crystal & space group & system & functional & remark & energy of substitution [eV] \\
\hline
Co & Fm-3m & In substituting for Co, 1 in 27 & r²SCAN & - & 1.17 \\
2Ha-tantalum diselenide & - & substitutional As on the Ta site, site fraction 1/8 & SevenNet-l3i5 (machine-learned potential) & doubtful: it includes the strain energy of another functional's geometry & 2.80 \\
AgAl4Cu3La2 & P-4m2 & substitutional Pt on the Ag site, site fraction 1/4 & r²SCAN & - & -2.04 \\
GaIn4P4Sb & Cm & substitutional Se on the P site (site 2 of 4), site fraction 1/12 & MACE-MPA-0 (machine-learned potential) & - & -0.27 \\
NiIn3 & P42/mnm & Cd substituting for In (6-fold site), 1 in 24 & GGA-PBEsol & - & -0.13 \\
AsGaSZn & R3m & substitutional Sn on the Ga site, site fraction 1/13 & DFT-LDA & doubtful: it includes the strain energy of another functional's geometry & 1.62 \\
TiAl2 & Cmmm & Na substituting for Ti, 1 in 12 & HSE & - & 2.70 \\
TiS2 & I41/amd & Sn substituting for Ti, 1 in 8 & r2SCAN+D3(BJ)+SOC & - & 3.57 \\
AlPS3Se & P1 & substitutional Co on the Al site, site fraction 1/6 & HSE & - & 2.21 \\
MoRu2Si3Zr3 & Cm & substitutional Hf on the Zr site (site 1 of 2), site fraction 1/9 & WC & doubtful: it includes the strain energy of another functional's geometry & 0.04 \\
Ni3Ti-type Pt3Ti & - & substitutional Sb on the Pt site (site 1 of 2), site fraction 1/24 & r²SCAN & - & 2.08 \\
double perovskite LaMgNaO6W & C2/m & substitutional Rb on the Na site, site fraction 1/4 & r²SCAN & - & 0.26 \\
AgBr6Na2Sb & R3 & substitutional I on the Br site (site 1 of 2), site fraction 1/24 & MS1 & doubtful: it includes the strain energy of another functional's geometry & 0.41 \\
C3MoNTi3 & R3m & substitutional F on the C site (site 1 of 3), site fraction 1/12 & DFT-LDA & doubtful: it includes the strain energy of another functional's geometry & -2.78 \\
chalcopyrite copper aluminum diselenide & - & substitutional Te on the Al site, site fraction 1/8 & GGA-PBEsol & - & 3.46 \\
Fe4Co2Pt5Ni5 & Amm2 & Ga substituting for Pt (next to 2 Co, 4 Fe, 2 Ni and 4 Pt), 1 in 10 & vdW-DF2 & doubtful: it includes the strain energy of another functional's geometry & -0.29 \\
BiInMg2 & P4/mmm & substitutional Sn on the Bi site, site fraction 1/8 & MS0 & doubtful: it includes the strain energy of another functional's geometry & 0.00 \\
molybdenum diphosphide & Cmc21 & substitutional vanadium on the Mo site, site fraction 1/12 & OFR2 & doubtful: it includes the strain energy of another functional's geometry & -0.10 \\
calcium tungstate & C2/c & substitutional Ta on the Ca site, site fraction 1/4 & r²SCAN & doubtful & 5.37 \\
Zn3Mo2O9 & P21/m & Bi substituting for Mo (site 2 of 2), 1 in 4 & GGA-PBEsol & - & 7.44 \\
Al4As5Ga3P2 & R3m & substitutional Sn on the As site (site 1 of 5), site fraction 1/15 & GGA-PBEsol & - & 1.56 \\
Pb2Se3Tl2 & P-1 & substitutional In on the Pb site, site fraction 1/8 & GGA-PBEsol & - & 0.50 \\
GeO6Sr2Zr & Fm-3m & substitutional Sn on the Ge site, site fraction 1/4 & GGA-PBEsol & - & 1.03 \\
ordered Hg0.5Zn0.5Te & P2 & substitutional Li on the Zn site (site 2 of 2), site fraction 1/6 & HSE & doubtful: it includes the strain energy of another functional's geometry & 0.21 \\
geikielite (magnesium titanate) & - & substitutional Ga on the Mg site, site fraction 1/8 & MACE-MPA-0 (machine-learned potential) & - & 2.27 \\
In8PAs3Sb4 & Pmm2 & Sn substituting for In (site 8 of 8), 1 in 16 & DFT-LDA & doubtful: it includes the strain energy of another functional's geometry & 0.65 \\
BaTiO3 & C2221 & Pd substituting for Ti (site 1 of 2), 1 in 6 & r²SCAN & - & 8.92 \\
AsCo6MgP3 & P-6m2 & substitutional Ir on the Co site (4-fold site), site fraction 1/18 & GGA-PBEsol & - & 0.58 \\
CdMg2Te6Zn3 & P1 & substitutional Au on the Mg site (site 2 of 2), site fraction 1/4 & PET-OMat-S (machine-learned potential) & - & 1.95 \\
BeGeNa2Se4 & I-4 & substitutional Si on the Ge site, site fraction 1/4 & PBEsol+D3(BJ) & doubtful: it includes the strain energy of another functional's geometry & -0.60 \\
AlGaNP & Cm & substitutional S on the P site (site 2 of 3), site fraction 1/9 & r²SCAN & - & -0.32 \\
ramsdellite titanium dioxide & Pnma & substitutional Au on the Ti site, site fraction 1/8 & r2SCAN+rVV10 & - & 11.18 \\